1. Zn₂SnGeO₆ (space group R3, No. 146): GGA-PBEsol me* 0.20 m_e
2. ZrCuGe₂ (space group P4/nmm, No. 129), As_{Ge} center (4-fold site), 1 out of 16: r2SCAN meta-GGA D(E) averaged from about 0.4 eV below to about 0.4 eV above EF 0.319 states/eV per atom
3. TbFe₄Al₈ (space group I4/mmm, No. 139), neutral Hᵢ center, simulation box of 26 atoms: GGA-PBEsol D(E) averaged from about 0.4 eV below to about 0.4 eV above EF 0.983 states/eV per atom, electron spin polarization in an energy window around EF -59.78 %, net spin magnetisation per cell 22.04 μ_B, largest on-site spin moment 5.926 μ_B
4. RbSbTe₂ (space group R3̄m, No. 166), neutral V_{Te} center, simulation box of 28 atoms: r2SCAN meta-GGA mean outward NN displacement Δr around the defect -0.097 Å, maximum host-atom displacement 0.480 Å
5. D019 trititanium aluminide, Ni_{Ti} center, 1 out of 18: GGA-PBEsol ΔE_sub 0.37 eV
6. Pb3O4 (space group Pbam), Cu substituting for Pb (site 2 of 2), 1 in 12: HSE12s calculated largest spacing between adjacent energy levels near the Fermi level 2.359 eV, calculated occupied-unoccupied gap 2.359 eV, net spin magnetisation per cell 1 μ_B, largest on-site spin moment 0.800 μ_B; vs expt.: undoped Pb3O4 (red lead, P42/mbc): band gap 2.14 eV
7. LaAgOSe(100) slab (space group P4/nmm, No. 129), 10.2 Å thick film: r2SCAN meta-GGA E_vac − E_VBM 3.79 eV
8. YNiAs (space group Cmcm, No. 63): SevenNet-l3i5 (machine-learned potential) Debye temperature from elastic constants 320.1 K
9. LaAs₅ (space group P2₁/m, No. 11), P_{As} center (5-fold site), 1 out of 30: r2SCAN+SOC (remark: doubtful: it includes the strain energy of another functional's geometry) ΔE_sub 0.08 eV
10. B2 PdIn, Ru_{In} center, 1 out of 16: HSE06 hybrid DFT D(E) averaged from about 0.4 eV below to about 0.4 eV above EF 0.311 states/eV per atom
11. TaMoS₂Se₂ (space group Pmc2₁, No. 26), 2D slab, layer count 1: rVV10 (remark: doubtful) vacuum work function 5.80 eV
12. TaNb₅P₆ (space group C2, No. 5): r2SCANh (remark: doubtful) calculated largest spacing between adjacent energy levels near the Fermi level 0.285 eV, calculated occupied-unoccupied gap 0.285 eV
13. LaScPd₂Ga₂(101̄0) slab (space group P3̄m1, No. 164), 11.5 Å thick film: HSE06 hybrid DFT vacuum work function 4.30 eV
14. Ca5MgSe6 (space group P-62m): HSE06 hybrid DFT ρ_calc 3.137 g cm⁻³, average distance from each atom to its closest neighbor 2.787 Å, a-axis lattice constant 8.541 Å, c-axis length 5.852 Å, avg. distance from Mg to its 4 NNs 2.731 Å, avg. distance from Ca to its 4 NNs 2.894 Å
15. barium vanadium sulfide(110) slab (space group C222₁, No. 20), 22.9 Å thick film: r2SCAN+D3(BJ) largest on-site spin moment 1.040 μ_B
16. β-silicon nitride, Ir_{Si} center, 1 out of 18: DFT-LDA net spin magnetisation per cell 1 μ_B, largest on-site spin moment 0.301 μ_B